DFT-r2SCAN predicts that AgCuSc2 [Fm-3m] has an imaginary part of the interband dielectric function at 0.5 eV of 82, an imaginary part of the interband dielectric function at 0.75 eV of 20, an imaginary part of the interband dielectric function at 1 eV of 7.7, an imaginary part of the interband dielectric function at 1.25 eV of 6.9, an imaginary part of the interband dielectric function at 1.5 eV of 6.6 and an imaginary part of the interband dielectric function at 2 eV of 5.9. DFT-HSE06 predicts that V3SCl7 [Cm] has a calculated E_g (direct) of 2.58 eV. DFT-r2SCAN predicts that FeWV [P4/nmm] has a 3d orbital population per V atom (occupied states) of 3.9, an occupied V 3d band center relative to the Fermi level of -1.94 eV, a 5d orbital population per W atom (occupied states) of 5.0, an occupied W 5d band center relative to the Fermi level of -2.71 eV, a 3d orbital population per Fe atom (occupied states) of 6.7 and an occupied Fe 3d band center relative to the Fermi level of -2.63 eV. DFT-r2SCAN gives In7AuLa2 [P4mm] an ω_p of 2.87 eV, a root-mean-square Fermi velocity of 5.43 ×10⁵ m/s, an interconnect figure of merit ρλ of 35.8 ×10⁻¹⁶ Ω m², a minimum plasma frequency of 1.79 eV, a max. plasma freq. of 3.27 eV and a resistivity × MFP along the best axis of 28.6 ×10⁻¹⁶ Ω m².